DFT results

According to rev-vdW-DF2 on r2SCAN+rVV10 geometries, one Re atom on free-standing graphene with a Stone-Wales defect (remark: the same calculation in r2SCAN+rVV10 missed its lab check; a second code binds it more weakly) has a binding energy (at its deepest site, against the free atom, positive if bound) of 3.01 eV and an energy relative to the free atom (at the transition state for passing through) of 0.07 eV.

At the RPBE on rev-vdW-DF2 geometries level, lone silver adatom on suspended monolayer 1H-TaS₂ with a tantalum monovacancy (remark: the same calculation in r2SCAN+rVV10 missed its lab check) shows a binding energy (at its deepest site, against the free atom, positive if bound) of 2.81 eV, an energy relative to the free atom (at the transition state for passing through) of -1.85 eV, an energy relative to an adatom on the pristine sheet (at its deepest site) of -1.45 eV and an energy relative to an adatom on the pristine sheet (at the transition state for passing through) of -0.49 eV.

According to RPBE on rescaled r2SCAN geometries, the Si-O pair (Si on Cu's site and interstitial O) in Cu (Fm-3m) (108-site supercell) (remark: not checked against measurements) has a binding energy (of the most stable configuration found, positive if they attract) of 0.758 eV.

At the RPBE on r2SCAN+rVV10 geometries level, one cadmium atom on a suspended hexagonal BN single layer with one nitrogen monovacancy (remark: the same calculation in r2SCAN+rVV10 missed its lab check) shows a binding energy (at its deepest site, against the free atom, positive if bound) of -0.04 eV, an energy relative to the free atom (at the transition state for passing through) of 5.31 eV, an energy relative to an adatom on the pristine sheet (at its deepest site) of -0.08 eV and an energy relative to an adatom on the pristine sheet (at the transition state for passing through) of 5.19 eV.

According to RPBE on r2SCAN+rVV10 geometries, lone Co atom on a substrate-free pristine GaS single layer (remark: the same calculation in r2SCAN+rVV10 missed its lab check) has a binding energy (at its deepest site, against the free atom, positive if bound) of 2.93 eV and an energy relative to the free atom (at the transition state for passing through) of -1.06 eV.

According to HSE06+rVV10 on r2SCAN+rVV10 geometries, lone iridium adatom on suspended monolayer 1H-MoSe₂ with a molybdenum monovacancy (remark: the same calculation in r2SCAN+rVV10 missed its lab check) has a binding energy (at its deepest site, against the free atom, positive if bound) of 10.73 eV, an energy relative to the free atom (at the transition state for passing through) of -5.57 eV, an energy relative to an adatom on the pristine sheet (at its deepest site) of -7.92 eV and an energy relative to an adatom on the pristine sheet (at the transition state for passing through) of -2.77 eV.

At the rev-vdW-DF2 on r2SCAN+rVV10 geometries level, one Au atom on free-standing pristine monolayer GaSe (remark: the same calculation in r2SCAN+rVV10 missed its lab check) shows a binding energy (at its deepest site, against the free atom, positive if bound) of 1.45 eV.

At the PBEsol on rescaled r2SCAN geometries level, the C-N interstitial pair in tetragonal copper dialuminide (CuAl₂) (I4/mcm, tetragonal) (θ-phase supercell with 96 lattice sites) (remark: not checked against measurements) shows a binding energy (of the most stable configuration found, positive if they attract) of 0.274 eV.

At the r2SCAN+rVV10 level, lone indium adatom on suspended monolayer 1H-MoSe₂ with one oxygen dopant replacing an Se atom of the upper face (remark: this method missed its lab check) shows a binding energy (at its deepest site, against the free atom, positive if bound) of 1.80 eV, an energy relative to the free atom (at the transition state for passing through) of 3.45 eV, an energy relative to bulk In (at its deepest site) of 0.85 eV, an energy relative to bulk In (at the transition state for passing through) of 6.09 eV, an energy relative to an adatom on the pristine sheet (at its deepest site) of -0.59 eV and an energy relative to an adatom on the pristine sheet (at the transition state for passing through) of 4.66 eV.

According to r2SCAN+rVV10, one Pd atom on free-standing pristine monolayer MoS₂ in the 1H phase, under 4% biaxial tension (remark: this method missed its lab check) has a binding energy (at its deepest site, against the free atom, positive if bound) of 2.89 eV, an energy relative to the free atom (at the transition state for passing through) of 0.23 eV, an energy relative to bulk Pd (at its deepest site) of 1.55 eV and an energy relative to bulk Pd (at the transition state for passing through) of 4.67 eV.

At the r2SCAN+rVV10 level, one Y atom on a substrate-free 1H-WS₂ single layer with an isolated S vacancy in the upper atomic plane of S (remark: this method missed its lab check) shows a binding energy (at its deepest site, against the free atom, positive if bound) of 5.47 eV, an energy relative to the free atom (at the transition state for passing through) of 2.59 eV, an energy relative to bulk Y (at its deepest site) of -1.14 eV, an energy relative to bulk Y (at the transition state for passing through) of 6.92 eV, an energy relative to an adatom on the pristine sheet (at its deepest site) of -3.49 eV and an energy relative to an adatom on the pristine sheet (at the transition state for passing through) of 4.57 eV.

According to RPBE on r2SCAN+rVV10 geometries, Na/1H-MoSe₂ free-standing monolayer with one Se2 double vacancy, both Se atoms of a column removed (one Na atom) (remark: the same calculation in r2SCAN+rVV10 missed its lab check) has a binding energy (at its deepest site, against the free atom, positive if bound) of 1.66 eV, an energy relative to the free atom (at the transition state for passing through) of 2.82 eV, an energy relative to an adatom on the pristine sheet (at its deepest site) of -1.11 eV and an energy relative to an adatom on the pristine sheet (at the transition state for passing through) of 3.36 eV.

According to rev-vdW-DF2 on r2SCAN+rVV10 geometries, W on free-standing pristine 1L h-BN under +6% biaxial strain (tensile) (remark: the same calculation in r2SCAN+rVV10 missed its lab check) has a binding energy (at its deepest site, against the free atom, positive if bound) of 0.50 eV and an energy relative to the free atom (at the transition state for passing through) of 0.98 eV.

According to r2SCAN+rVV10, a pristine free-standing h-BN monolayer with one N atom on its surface (remark: barely checked against measurements) has a binding energy (at its deepest site, against the free atom, positive if bound) of 0.18 eV and an energy relative to ½ N2 (at its deepest site) of 4.60 eV.

According to rev-vdW-DF2 on r2SCAN+rVV10 geometries, one Br atom on free-standing monolayer h-BN with a divacancy (remark: barely checked against measurements) has a binding energy (at its deepest site, against the free atom, positive if bound) of 3.28 eV, an energy relative to ½ Br2 (at its deepest site) of -2.05 eV and an energy relative to an adatom on the pristine sheet (at its deepest site) of -2.70 eV.

According to PBEsol on rescaled r2SCAN geometries, a pair of substitutional manganese (replacing aluminum) and interstitial oxygen atoms in cubic aluminium (Al) (Fm3̄m, cubic) (108-site supercell, pair separation 4.35 Å, 1 common host neighbor, O coordinated by 4 Al) (remark: not checked against measurements; takes r2SCAN's k-mesh correction, which is too large for this functional; may not be converged with the k-mesh) has a binding energy (positive if they attract) of 0.052 eV.